DFT results

## Ca5MgTe5S [Cm]
evGW0@r2SCAN results
calculated band gap: 3.16 eV

## K5CuO2Te [P4/mmm]
HSE06 hybrid DFT results
calculated band gap: 2.57 eV

## MgTl2HfTe4 [P4/nbm]
HSE06 hybrid DFT results
calculated band gap: 1.66 eV

## IrNi8 [I4/mmm]
HSE06 hybrid DFT results
calculated band gap: 0.00 eV

## NbSSe [P3m1], on the lattice of MoSSe
HSE06+D3(BJ) results
calculated band gap: 0.00 eV

## Ga8P7Sb [I-42m]
DFT-LDA results
calculated band gap: 1.13 eV

## La2GeBr2 [P-3m1], +1.12% shear strain between [1-100] and [11-20]
TPSSh results
calculated band gap: 0.70 eV

## LuInSc2Tl4Se8 [C2/m], at 0.5 GPa
r2SCAN meta-GGA results
calculated band gap: 0.00 eV

## Na2GaI3 [C2/m], C2/m order
HSE06 hybrid DFT results
calculated band gap: 3.66 eV

## ZrAuSn [P6_3/mmc]
HSE06 hybrid DFT results
calculated band gap: 0.00 eV

## F (fluorine) [Fmmm]
PBE0 results
calculated band gap: 6.60 eV

## C12H11Cl3CoN6 [P-1], at 2 GPa
HSE06+D3(BJ) results
calculated band gap: 3.68 eV

## C16H11ISe [P1]
DD-r2SCANH results
calculated band gap: 2.76 eV

## CaMnO2 [Pmmn], at 2 GPa
HSE06 hybrid DFT results
calculated band gap: 2.93 eV

## CaNi3CuB [P6/mmm]
OFR2 results
calculated band gap: 0.00 eV

## SiO2 [P-3m1]
HSE06+D3(BJ) results
calculated band gap: 8.36 eV
measured: SiO2 (quartz, P3121): band gap = 9.0 eV (approximate)

## PrRhSi [P4/nmm]
r2SCAN meta-GGA results
remark: doubtful: the cell isn't fully relaxed
calculated band gap: 0.00 eV

## Ti2Mo3 [R-3m], on the lattice of V2Mo3
DFT (PBEsol) results
calculated band gap: 0.00 eV

## Mg6Ni2Ag [P-3m1], on the lattice of Mg6Ir2Ag
HSE12s results
calculated band gap: 0.00 eV

## NiAu5Ag2 [I4/mmm]
DFT-LDA results
calculated band gap: 0.00 eV

## Al2BN2P [P3m1]
HSE06 hybrid DFT results
calculated band gap: 0.00 eV

## Ba2SnAs2 [Immm]
DFT (PBEsol) results
calculated band gap: 0.00 eV

## Na8Mo2N4SO3 [P1]
HSE06 hybrid DFT results
calculated band gap: 3.46 eV

## Ga2B4N5P [P3m1]
HISS results
calculated band gap: 0.00 eV

## antiperovskite Ca3SnO
GW (G0W0 from r2SCAN) results
calculated band gap: 0.79 eV

## K5AgO2Te [P4/mmm]
r2SCAN meta-GGA results
calculated band gap: 1.78 eV

## C12H20CoN2O12 [C2/m], at 1.5 GPa
HSE06 hybrid DFT results
calculated band gap: 2.83 eV

## Ag12Bi3Sn [P4/mmm]
TM results
calculated band gap: 0.00 eV

## MgCu2-type ScNi2, +2% uniaxial strain along [001], other dimensions held
DFT (PBEsol) results
calculated band gap: 0.00 eV

## Bi2Ge3S3Te3 [R3m]
HSE06 hybrid DFT results
calculated band gap: 0.00 eV

## Ga5NAs2Sb2 [R3m]
HSE06 hybrid DFT results
calculated band gap: 0.00 eV

## NaBaHgBi [F-43m], +1% biaxial strain in the (111) plane
GW (G0W0 from r2SCAN) results
calculated band gap: 1.20 eV